Calculated properties

According to PBE0-D3(BJ) on r2SCAN+rVV10 geometries, one HF molecule in hydrogenated amorphous silicon carbonitride (SiCN:H) with 39% H (modelled as Si36N22C28H54) (at one cell's bottleneck, centred 1.91 Å from the nearest atom of the undisturbed glass, closest contact H to H 1.88 Å) (remark: not checked against measurements; the glass is a bond-switching model; for the intact gas, which may also react with the glass) has an activation energy for permeation, from the gas phase to the top of the easiest path through the glass of -0.10 eV and an energy barrier for diffusion along the easiest path through the glass (highest point minus lowest-energy site) of 0.63 eV.

According to rev-vdW-DF2 on r2SCAN+rVV10 geometries, one He atom in regular-density glassy SiO2 (structure created by bond switching) (at one cell's bottleneck, in a ring of 7 Si and 7 O atoms, centred 2.44 Å from the nearest atom of the undisturbed glass, closest contact He to O 2.47 Å) (remark: the same calculation in r2SCAN+rVV10 missed its lab check on average over such films; the glass is a bond-switching model) has an activation energy for permeation, from the gas phase to the top of the easiest path through the glass of 0.11 eV and an energy barrier for diffusion along the easiest path through the glass (highest point minus lowest-energy site) of 0.17 eV.

At the PBE0-D3(BJ) on r2SCAN+rVV10 geometries level, one Ne atom in SiBCN (amorphous, 8 at% H, model formula Si28B24N54C8H10) (at one cell's bottleneck, in a ring of 4 Si, 3 B and 7 N atoms, centred 1.85 Å from the nearest atom of the undisturbed glass, closest contact Ne to N 2.25 Å) (remark: not checked against measurements; the glass is a bond-switching model) shows an activation energy for permeation, from the gas phase to the top of the easiest path through the glass of 1.77 eV and an energy barrier for diffusion along the easiest path through the glass (highest point minus lowest-energy site) of 1.84 eV.

According to r2SCAN on r2SCAN+rVV10 geometries, one Xe atom in organosilicate glass (SiCOH) with two methyl groups to three Si (modelled as Si27C18O45H54) (at one cell's bottleneck, centred 1.86 Å from the nearest atom of the undisturbed glass, closest contact Xe to H 3.00 Å) (remark: not checked against measurements; the glass is a bond-switching model; one of the path's saddles is unconfirmed, so the barrier may be too low; a lower path may be missing) has an activation energy for permeation, from the gas phase to the top of the easiest path through the glass of 0.79 eV and an energy barrier for diffusion along the easiest path through the glass (highest point minus lowest-energy site) of 0.67 eV.